When one Al adatom at the triangular-microfaceted B step of the Ir(111) surface is calculated with transition-state theory on RPBE with r2SCAN+rVV10's prefactor (remark: the same calculation in r2SCAN+rVV10 missed its lab check on barriers), the edge-diffusion jump rate per path along the base of the step at 25 °C is 1.7e+08 s⁻¹, the edge-diffusion jump rate per path along the base of the step at 100 °C is 1.2e+09 s⁻¹, the edge-diffusion jump rate per path along the base of the step at 250 °C is 1.1e+10 s⁻¹ and the edge-diffusion jump rate per path along the base of the step at 400 °C is 3.8e+10 s⁻¹.
When a single Mg adatom at a B step (with a triangular microfacet) of Zn(0001) is calculated with transition-state theory on r2SCAN+rVV10 (remark: this method missed its lab check on barriers; only a scale, as the barrier is under 3 kT), the edge-diffusion jump rate per path along the base of the step at 400 °C is 1.7e+11 s⁻¹.
We ran transition-state theory on RPBE with r2SCAN+rVV10's prefactor on Rh/Pt(100), single adatom at a close-packed step (remark: the same calculation in r2SCAN+rVV10 missed its lab check on barriers; functionals disagree on its spin) and found that its edge-diffusion jump rate per path along the base of the step at 25 °C is 7.8 s⁻¹, its edge-diffusion jump rate per path along the base of the step at 100 °C is 1800 s⁻¹, its edge-diffusion jump rate per path along the base of the step at 250 °C is 870000 s⁻¹ and its edge-diffusion jump rate per path along the base of the step at 400 °C is 2.7e+07 s⁻¹.
When one Sn adatom at the triangular-microfaceted B step of the Ru(0001) surface is calculated with transition-state theory on r2SCAN+rVV10 with PBEsol's prefactor (remark: this method missed its lab check on barriers; the slab's magnetism may be an artefact), the edge-diffusion jump rate per path along the base of the step at 25 °C is 780000 s⁻¹, the edge-diffusion jump rate per path along the base of the step at 100 °C is 1.5e+07 s⁻¹, the edge-diffusion jump rate per path along the base of the step at 250 °C is 4.1e+08 s⁻¹ and the edge-diffusion jump rate per path along the base of the step at 400 °C is 2.6e+09 s⁻¹.
When Co/Au(100), single adatom at a close-packed step is calculated with transition-state theory on PBEsol with r2SCAN+rVV10's prefactor (remark: the same calculation in r2SCAN+rVV10 missed its lab check on barriers), the edge-diffusion jump rate per path along the base of the step at 25 °C is 19 s⁻¹, the edge-diffusion jump rate per path along the base of the step at 100 °C is 3600 s⁻¹, the edge-diffusion jump rate per path along the base of the step at 250 °C is 1.5e+06 s⁻¹ and the edge-diffusion jump rate per path along the base of the step at 400 °C is 4.1e+07 s⁻¹.
We ran transition-state theory on r2SCAN+rVV10 on Cr/Ag(100), single adatom at a close-packed step (remark: this method missed its lab check on barriers) and found that its edge-diffusion jump rate per path along the base of the step at 25 °C is 4e+07 s⁻¹, its edge-diffusion jump rate per path along the base of the step at 100 °C is 3.9e+08 s⁻¹, its edge-diffusion jump rate per path along the base of the step at 250 °C is 5.2e+09 s⁻¹ and its edge-diffusion jump rate per path along the base of the step at 400 °C is 2.2e+10 s⁻¹.
When a single Nb adatom at a close-packed step of fcc Co(100) is calculated with transition-state theory on r2SCAN+rVV10 with RPBE's prefactor (remark: this method missed its lab check on barriers; the adatom is metastable, as it's lower once it enters or rearranges the surface), the edge-diffusion jump rate per path along the base of the step at 25 °C is 3.7e+08 s⁻¹, the edge-diffusion jump rate per path along the base of the step at 100 °C is 2.1e+09 s⁻¹, the edge-diffusion jump rate per path along the base of the step at 250 °C is 1.5e+10 s⁻¹ and the edge-diffusion jump rate per path along the base of the step at 400 °C is 4.6e+10 s⁻¹.